TASK run on GdGaO3 (R-3c, rhombohedral) (remark: doubtful) finished: hole mass (harmonic mean over directions) = 1.723 m_e
r²SCAN run on Cs2TlInI4 (P2/m, monoclinic) (remark: doubtful) finished: hole mass (harmonic mean over directions) = 1.372 m_e
v2-sregTM run on CdScInO4 (Imma, orthorhombic) finished: hole mass (harmonic mean over directions) = 2.375 m_e
DFT-LDA run on MgCd4S5 (I-4m2, tetragonal) finished: hole mass (harmonic mean over directions) = 0.354 m_e
MS1 run on In5P3S3 (Pmm2, orthorhombic) (remark: doubtful) finished: hole mass (harmonic mean over directions) = 1.517 m_e
rVV10 run on CdPSeTe2 (C2/m) finished: hole mass (harmonic mean over directions) = 0.508 m_e
GGA-PBEsol run on Rb2ThSnS4 (P2/m, monoclinic) (remark: doubtful) finished: hole mass (harmonic mean over directions) = 0.514 m_e
EV93 run on TaPtAl (F-43m, cubic) finished: hole mass (harmonic mean over directions) = 0.252 m_e
GGA-PBEsol run on KGeSb (R3m, rhombohedral) finished: hole mass (harmonic mean over directions) = 0.249 m_e, shear modulus (Hill average) = 18.39 GPa, Young's modulus (Hill average) = 45.30 GPa, elastic constant C11 = 61.41 GPa, elastic constant C12 = 16.40 GPa
r²SCAN run on BiInF6 (R-3, rhombohedral) finished: hole mass (harmonic mean over directions) = 1.538 m_e, shear modulus (Hill average) = 13.36 GPa, Young's modulus (Hill average) = 28.29 GPa, elastic constant C11 = 22.57 GPa, elastic constant C12 = -6.90 GPa
r²SCAN run on Na2Ag2TiS4 (C222, orthorhombic) finished: hole mass (harmonic mean over directions) = 0.769 m_e
r2SCAN+D3(BJ) run on Hf2Se4Br3Cl (P1, triclinic) finished: hole mass (harmonic mean over directions) = 1.770 m_e, highest zone-centre vibration of the computed cell = 319.9 cm⁻¹, energy of mixing from HfSe2Cl2 and HfSe2Br2 in the P-1 structure = 2.399 meV/atom